Simulation summary

Mg₃S₂Se₄Zn₃ (space group Cm, #8), on the lattice of Cd3Zn3S2Se4 by r²SCAN => lowest Γ-point phonon frequency excluding acoustic modes (imaginary reported as negative) 57.19 1/cm, average high-frequency dielectric constant 4.989, long-wavelength refractive index n∞ averaged over polarisation directions 2.234
SSe₃Ta₄Ti₄ (space group I4mm, #107) by rev-vdW-DF2 => average DOS within approximately ±0.4 eV of the Fermi level 0.599 states/eV per atom
Al₃CuTi₂ (space group R3̄m, #166) by SCAN+rVV10 => magnetization M 0.32 μB/atom
AlO₆Sc₃ (space group R3, #146) by DFT-LDA (remark: doubtful) => harmonic mean of the directional hole effective masses 1.389 m_0
Ba₂O₃Sr (space group Immm, #71) by GGA-PBEsol => modulus of rigidity (Hill average) 42.15 GPa, E_VRH 107.7 GPa, Poisson's ratio νH in the Hill approximation 0.278, polycrystalline longitudinal elastic wave velocity vl 4.836 km s⁻¹, S-wave velocity of the polycrystalline material 2.681 km s⁻¹
B₃RbS₅ (space group P1, #1), on the lattice of KB3S5 by r2SCAN+SOC => theoretical lowest direct band-gap energy E_dir 2.914 eV
Cd₂Mg₂STe₃ (space group Pmm2, #25) by r²SCAN => harmonic mean of the directional hole effective masses 0.378 m_0
AsCdPSn (space group I2₁2₁2₁, #24), +1% biaxial strain in the (100) plane by PET-OMAD-S (machine-learned potential) (remark: without LO-TO splitting) => ω_max(Γ) 316 1/cm